Computed values

When Ti(CH3C(CH2)CH3)I3* dissociation to TiI3* and CH3C(CH2)CH3* on Al-terminated Al3Ti(110) is calculated with optB88-vdW//rev-vdW-DF2 (remark: this method puts whole depositions too far uphill), the ΔEr (each adsorbed species calculated separately) is -0.14 eV.